DFT results

We ran rev-vdW-DF2 on the reaction MoF₆* → MoF₅* + F* on Si-terminated tetragonal MoSi₂(112) precovered with 6.5 CH₃ per nm² (1.24 nm² cell) (remark: this method missed its lab check on clean surfaces' barriers; the layer has a lower arrangement that the search missed; the saddle has no imaginary mode on a rigid slab; the surface itself rearranges; the layer rearranges into a higher form than its reference, and a lower one may exist; may include a further rebuilding of the surface; any barrier to entering the layer is left out; the saddle is mainly another motion than the bond's breaking) and found that its apparent activation barrier, referenced to the gas-phase reactant is -0.34 eV.

When Bi on Si's site in alpha-quartz SiO2 (P3221) (charge 0, spin 1/2, about C1 symmetry, nucleus: O with 1 Si at 1.62 Å and 1 Bi at 2.07 Å, 3.94 Å from the atom with the most spin) is calculated with r2SCAN on HSE06 geometries, the ¹⁷O quadrupole coupling constant is -5.59 MHz and the net spin within the atom's Voronoi cell is 0.244 electrons.

We ran RPBE on r2SCAN+rVV10 geometries on a short-circuited W(110)/ZrO₂(001)/W(110) capacitor with a polar Pca2_1 film (8 cation planes thick, bcc W strained to fit the film, abrupt single-domain model, polarization counted from cubic fluorite, with 1 O added for each outermost cation at its top interface, polarized toward the top interface) (remark: the same calculation in HSE06 missed its lab check) and found that its electron Schottky barrier height with polarization pointing away from the interface is 1.33 eV, its electron Schottky barrier height with polarization pointing toward the interface is 1.13 eV, its hole SBH at the interface on the tail side of the polarization vector is 2.61 eV and its hole barrier Φ_h at the interface with positive bound polarization charge is 2.81 eV.

We ran DFT (r2SCAN) on a Sn_Zn center in Zn₃MgSe₄ (P4̄3m, #215) (an ordered alloy) and found that its Q_Bader(Sn), q = +2 is 1.34 e, its Q_Bader(Sn), q = +1 is 1.07 e and its Q_Bader(Sn), q = 0 is 0.91 e.

When La on Hf's site next to a vacancy of O in monoclinic HfO2 (P21/c) (charge -1, on the O site with 3 Hf at 2.04 to 2.14 Å, atom: O with 2 Hf at 1.98 to 2.08 Å and 1 La at 2.24 Å, 2.2 Å from the defect) is calculated with DFT (r2SCAN) (remark: the vacancy's electrons may be shared out unevenly), the ground-state q_Bader(O) is -1.29 e and the shift in the QTAIM atomic charge of O from its value in the defect-free crystal is 0.00 e.

When a Ga atom (bonded to 5 O; 3.67 Å from the defect) at an O vacancy (charge 0; the missing O was bonded to 3 Ga; nearest metals Ga at 1.4 Å, Ga at 1.6 Å, Ga at 2.3 Å, Ga at 3.1 Å and Ga at 3.6 Å) in a-Ga₂O₃ is calculated with HSE06 on r2SCAN geometries (remark: such values missed their lab check; a learned potential made the glass), the gallium-71 quadrupolar coupling C_Q is 9.5 MHz.

We ran HSE06-D3(BJ)//r2SCAN+rVV10 on the reaction SiH4(g) + Cl* → H* + SiH3Cl(g) (exchange with a surface group; the two bonds swap partners) at a surface Ge atom next to Ge on Cl-covered Si(001)-2×1 (2.36 nm² cell) (remark: not checked against measurements; a higher saddle may lie on the way; other bonds change too; the saddle covers only a later part of the step; the saddle covers only part of the step) and found that its reverse barrier height with respect to the products in their adsorbed state is 1.37 eV.

We ran DD-PBE0 on HSE06 geometries on the Li_Ga–Fe_Ga pair in GaN (charge -2, spin 5/2, about Cs symmetry, nucleus: Fe with 4 N at 1.88 to 2.02 Å, part of the defect and with the most spin) and found that its net spin within the atom's Voronoi cell is 4.039 electrons.

We ran ωB97M-V//ωB97X-D3(BJ) on the gas-phase protolysis GeCl2(OCH3)2 + CH3OH → GeCl(OCH3)3 + HCl and found that its molar reaction enthalpy Δ_rH at T = 298 K is 23.0 kJ mol⁻¹, its Δ_rG(100 °C, 1 bar) is 29.5 kJ mol⁻¹, its Δ_rG(200 °C, 1 bar) is 31.7 kJ mol⁻¹, its Δ_rG(300 °C, 1 bar) is 33.9 kJ mol⁻¹ and its Δ_rG(400 °C, 1 bar) is 36.0 kJ mol⁻¹.

When CH₃CH₂OH* dissociating to CH₃CH₂O* + H* on Ru(0001) at 3.1 Me-amd/nm² (1.59 nm² cell, Me-amd: N,N'-dimethylacetamidinate) is calculated with RPBE//rev-vdW-DF2, the activation barrier for the back reaction starting from separately adsorbed products is 1.01 eV.

We ran harmonic transition-state theory on r2SCAN+rVV10//rev-vdW-DF2 on the reaction Rh(MeCp)* + O* → Rh(cyclo[C(CH2)CHCHCHCH])* + OH* on Rh(100) (remark: the same calculation in rev-vdW-DF2 missed its lab check on barriers; an adsorbate's ring lies on the surface, and has nearly left its metal; the barrier may be far too high, as the path may not begin at the reactant's lowest pose) and found that its log10 k_b (s⁻¹ per site, unit coverages) at 300 °C is -1.5.

We ran DD-r2SCAN on the Oᵢ–N_Ge pair in Ge (net spin 1 μB at charge 0 and 0 μB at charge -1) (remark: such barriers missed their lab check, and real ones can be far lower) and found that its classical barrier to electron trapping by the defect in charge state 0, from configuration-coordinate curves is 0.02 eV.